Computed values

With transition-state theory on r²SCAN+rVV10 (no better than guessing on published processes), we obtain for the initial uptake of tetrakis(dimethylamido)hafnium after the inhibitor thiophene (100 Pa; a layer with a one-molecule gap in each cell wherever it stays) on bare W(110) against amorphous Si<sub>3</sub>N<sub>4</sub> having 4.3 NH<sub>2</sub> and 4.3 NH sites per nm² (P<sub>prec</sub> = 10 Pa) (remark: this method missed its lab check on sticking probabilities; first steps on ideal surfaces, not a film's selectivity; one patch of a glass that a learned potential made; the slab has a lower form; this approach missed its lab check on selectivity; uptake on W(110) is rough) a log10 of the uptake rate on W(110) over that on Si3N4 (150 °C) of -3.3, a log10 of the uptake rate on W(110) over that on Si3N4 (250 °C) of -3.0 and a log10 of the uptake rate on W(110) over that on Si3N4 (350 °C) of -2.6.
Calculations on wurtzite AlN with 16.7% Mg and 8.33% Ta on the cation sublattice (uniform switching path through layered-hexagonal, (0001) film, ε<sub>biax</sub> = 0%, one quasirandom Al<sub>36</sub>Mg<sub>8</sub>Ta<sub>4</sub>N<sub>48</sub> cell) with r²SCAN+rVV10 yield a volume per cation site (at the transition state) of 19.39 Å³, a c/a ratio (at the transition state) of 1.393 and a calculated band gap (at the transition state) of 0.77 eV.
With r²SCAN-D4//ωB97X-D3(BJ), we obtain for H atom loss from gaseous RuHF3 to form RuF3 (remark: not checked against measurements; a ground state's spin is unsure) a bond dissociation energy at 0 K of 2.29 eV.
With CCSD(T)//ωB97X-D3(BJ), we obtain for gaseous Ta(O)Me (name: methyloxotantalum) (remark: not checked against measurements; lacks the spin-orbit correction) an anion vertical detachment energy of 1.34 eV.
Calculations on an Al substitutional on Hf in monoclinic hafnium oxide (charge +1, spin 1, about C1 symmetry, nucleus: O with 3 Hf at 2.03 to 2.18 Å, 2.71 Å from the atom with the most spin) with r²SCAN on HSE06 geometries (remark: a lower, rearranged state exists) yield a net spin on the atom (in its Voronoi cell) of 0.071 electrons.
With rev-vdW-DF2, we obtain for Cu(CH3C(O)CHC(CH2)O)(acac) adsorbed on Cu(111) (acac: acetylacetonate) a shortest bond from adsorbate Cu to surface Cu of 2.44 Å, a shortest bond from adsorbate C to surface Cu of 2.08 Å, a shortest bond from adsorbate O to surface Cu of 2.01 Å, a longest C-C bond length within the adsorbate of 1.51 Å, a longest Cu-O bond length within the adsorbate of 2.11 Å and a longest C-O bond length within the adsorbate of 1.31 Å.
Calculations on the initial uptake of isopropoxodimethylaluminium after the inhibitor aniline (100 Pa; a layer with a one-molecule gap in each cell wherever it stays) on pristine W(110) compared to a-SiO<sub>2</sub> with a surface OH density of 4.1 per nm² (P<sub>prec</sub> = 10 Pa) with transition-state theory on optB88-vdW//r²SCAN+rVV10 (no better than guessing on published processes) (remark: r2SCAN+rVV10 missed its lab check on sticking probabilities; first steps on ideal surfaces, not a film's selectivity; one patch of a glass that a learned potential made; the reference surface relaxed to a lower form; the slab has a lower form; this approach missed its lab check on selectivity; uptake on SiO2 may be too high; uptake on W(110) may be too high) yield a log10 of the uptake rate on W(110) over that on SiO2 (150 °C) of 0.0, a log10 of the uptake rate on W(110) over that on SiO2 (250 °C) of 0.0 and a log10 of the uptake rate on W(110) over that on SiO2 (350 °C) of 0.0.
Calculations on an ordered monolayer of the thiol C6H6S (R-SH → RS* + H*, R = phenyl, H* on a surface anion) on bare anatase TiO2(101) (2.58 molecules per nm², 1 per cell) with BEEF-vdW on rev-vdW-DF2 geometries (remark: this kind of calculation missed its lab check; such changes were mostly too negative; protons moved, so the layer isn't quite the equation's product) yield a change in work function on coating (the step in the vacuum level, with no band bending) of -1.08 eV.
With HISS, we obtain for one H atom captured in an O vacancy in a-InGaZnO_x (In:Ga:Zn = 3:1:2) (remark: a learned potential made the glass; not checked against measurements; leaves out sites that trap nothing; some of its traps are shallow in r2SCAN, and may ionise in a larger cell) a standard deviation over sites of the transition level (+1/-1) of 0.34 eV and a standard deviation over sites of the transition level (+1/-1, after any downhill hop at each charge) of 0.28 eV.
With r²SCAN with HSE06 band edges, we obtain for an interstitial F atom in ordered Hf<sub>0.5</sub>Zr<sub>0.5</sub>O<sub>2</sub> (space group Cmmm, orthorhombic) (dopant-favourable growth limit, μ_F − μ_F(elemental) = -2.81 eV) (remark: a lower state may be missing; the guest may have taken a host atom's site; the host itself is unstable; the chemical potentials are unsure; not checked against measurements) a formation energy with Fermi level at valence band top (charge +1) of 0.50 eV.
Calculations on an O atom (bonded to 1 In and 2 Ga; 3.88 Å from the defect) at an O vacancy (charge 0; the missing O was bonded to 3 In and 1 Zn; nearest metals In at 1.7 Å, Zn at 2.0 Å, In at 2.5 Å, In at 2.9 Å and In at 2.9 Å) in amorphous InGaZnO4 of low density (5.53 g/cm³) with HSE06 on r²SCAN geometries (remark: such values missed their lab check; a learned potential made the glass) yield a quadrupole coupling C_Q of ¹⁷O of 6.33 MHz.
With r²SCAN+rVV10, we obtain for a top Al atom (originally bonded to 3 F and 3 O) carrying 1 Me2amd (the surface has 1 F fewer; Me2amd = N,N'-dimethylacetamidinate) on fluorinated alpha-Al<sub>2</sub>O<sub>3</sub>(0001), 10.2 F/nm² (after surface restructuring, in a cell of 1.37 nm²) (remark: the starting site has a lower form; the surface has many rebuilt forms, and lower ones may exist) a Bader charge of the Al atom of 2.60 e, a total Bader charge of the ligands of -0.75 e, an outward displacement of the Al atom of 0.02 Å, a length of the Al atom's shortest bond to the surface of 1.90 Å and a number of the Al atom's remaining bonds to the surface of 4.
With r²SCAN+rVV10, we obtain for rock-salt GaN co-doped with 8.33 at.% Zn and 8.33 at.% Ti (cation basis) (stress-free, Ga<sub>40</sub>Zn<sub>4</sub>Ti<sub>4</sub>N<sub>48</sub> SQS supercell, one configuration) an effective coordination number of Ga of 6.0, a mean bond length of Ga of 2.105 Å, an effective coordination number of Ti of 5.7, a mean bond length of Ti of 2.075 Å, an effective coordination number of Zn of 6.0 and a mean bond length of Zn of 2.183 Å.
Calculations on the reaction CH2C(CH2)CO* → CH2CCH2* + CO* on Ru(10-11) with rev-vdW-DF2 yield a C-C distance in the transition state (breaking bond) of 1.72 Å, a magnitude of the transition state's imaginary frequency (rigid slab) of 292 cm-1, a net Bader charge on the adsorbate in the transition state of -0.72 e and a zero-point correction to the forward barrier of -0.07 eV.
Calculations on the reaction NbI3* → NbI2* + I* on Si-terminated NbSi2(10-12) with harmonic transition-state theory on RPBE//rev-vdW-DF2 (remark: the surface itself rearranges) yield a log10 of the forward rate constant in s⁻¹ (200 °C) of 10.8, a log10 of the forward rate constant in s⁻¹ (300 °C) of 11.1, a log10 of the forward rate constant in s⁻¹ (400 °C) of 11.3 and a log10 of the backward rate constant in s⁻¹ (300 °C, per site at unit coverages) of 11.7.
Calculations on wurtzite AlN with 12.5% Ga and 12.5% Lu on the cation sublattice (stress-free, Al<sub>36</sub>Ga<sub>6</sub>Lu<sub>6</sub>N<sub>48</sub> SQS supercell, one configuration, monodomain) with DFT-r2SCAN (remark: not checked against measurements) yield a piezoelectric constant e33 of 1.55 C/m², a piezoelectric constant e31 of -0.59 C/m², a piezoelectric constant e15 of -0.31 C/m² and a piezoelectric constant e31,f of a clamped film of -1.17 C/m².